Computed values

Formula; Case; Functional; Remark; Result
C2H5 adsorbed on Al-terminated D023-ZrAl3(110); -; RPBE//rev-vdW-DF2; the same calculation in rev-vdW-DF2 missed its lab check; formation energy (against CH4(g) and H2(g)) 1.47 eV
SiH3SiH2SiH2 adsorbed on Ni-terminated δ-Ni2Si(100) (axes b < a < c) precovered with 22.9 Ni per nm²; 1.05 nm² cell; rev-vdW-DF2; this method missed its lab check on clean surfaces; formation energy (against SiH4(g) and H2(g)) -2.81 eV
In on Si's site near the interface of amorphous SiO2 on amorphous InGaZnO4 (model 2); 5.7 Å into the amorphous SiO2 from interface 1, at a site bonded to 4 O, Fermi level at the VBM of amorphous InGaZnO4, against tetragonal In and Si; HSE06 hybrid DFT; "one site in one model; a hybrid's energy for a metal is a doubtful reference; not checked against measurements"; "formation energy (charge +1) 7.13 eV; formation energy (charge 0) 7.25 eV; formation energy (charge -1) 7.71 eV"
CHCHCCHCHCHCO adsorbed on the Rh(100) surface; -; optB88-vdW//rev-vdW-DF2; the same calculation in rev-vdW-DF2 missed its lab check; formation energy (against CH4(g), H2O(g) and H2(g)) 5.74 eV
O_i near the Al2SiO5/GaN(0001) interface; 1.3 Å into the GaN from interface 2, the N face, (000-1), of GaN against Al2SiO5, bonded to 4 Ga at charge +2, bonded to 3 Ga at charge -2, Fermi level at the VBM of GaN, against O2 molecules; HISS; "one site in one model; includes a wider rearrangement of the stack; the defect moves or rebonds away from this site; its depth differs with its charge; not checked against measurements"; formation energy (charge +2) -3.08 eV
CHCHCHC adsorbed on Ir(100); -; optB88-vdW//rev-vdW-DF2; the same calculation in rev-vdW-DF2 missed its lab check; formation energy (against CH4(g) and H2(g)) 3.33 eV
interstitial O near the a-ZrO2/a-Al2O3 interface; 4.4 Å into the amorphous ZrO2 from interface 2, bonded to 2 O + 1 Zr at charge +2, bonded to 3 Zr at charge -2, Fermi level at the VBM of amorphous ZrO2, against O2 molecules; HISS; "one site in one model; not checked against measurements"; "formation energy (charge +2) -1.85 eV; formation energy (charge +1) -1.08 eV; formation energy (charge 0) 0.78 eV; formation energy (charge -1) 3.27 eV"
In on Hf's site near the interface of amorphous HfO2 on amorphous In2O3; 2.2 Å into the amorphous HfO2 from interface 1, at a site bonded to 6 O, Fermi level at the VBM of amorphous In2O3, against tetragonal In and hcp Hf; HISS; "one site in one model; a hybrid's energy for a metal is a doubtful reference; not checked against measurements"; "formation energy (charge +1) 5.12 eV; formation energy (charge 0) 7.67 eV; formation energy (charge -1) 9.18 eV"
SiICH3(ads) on HfSi(210) (Si-term., b < c < a); -; optB88-vdW//rev-vdW-DF2; the same calculation in rev-vdW-DF2 missed its lab check; formation energy (against CH4(g), SiH4(g), HI(g) and H2(g)) -1.75 eV
substitutional nitrogen (N_O) near the interface in an amorphous HfO2-on-InGaZn4O7 stack, both layers amorphous; 1.7 Å into the amorphous HfO2 from interface 2, at a site bonded to 3 Hf, Fermi level at the VBM of amorphous InGaZn4O7, against N2 molecules and O2 molecules; HISS; "one site in one model; includes a wider rearrangement of the stack; not checked against measurements"; formation energy (charge -1) 7.80 eV
substitutional aluminum (Al_In) near the interface in an amorphous Al2O3-on-In3GaZn2O8 stack, both layers amorphous; 2.3 Å into the amorphous In3GaZn2O8 from interface 1, at a site bonded to 5 O, Fermi level at the VBM of amorphous In3GaZn2O8, against fcc Al and tetragonal In; HISS; "one site in one model; a hybrid's energy for a metal is a doubtful reference; not checked against measurements"; "formation energy (charge +2) -6.87 eV; formation energy (charge +1) -5.14 eV; formation energy (charge 0) -3.82 eV"
N(CH3)2 adsorbed on an aluminum-terminated Al3Ta(110) slab precovered with 8.6 oxygen atoms per nm²; lateral cell area: 1.4 nm²; r²SCAN+rVV10//rev-vdW-DF2; "the same calculation in rev-vdW-DF2 missed its lab check on clean surfaces; the surface itself rearranges; the layer rearranges into a lower form than its reference; the search may have missed a lower arrangement of the layer"; "formation energy (against CH4(g), NH3(g) and H2(g)) 0.07 eV; change in adsorption energy from the clean surface (positive if weaker) -0.76 eV"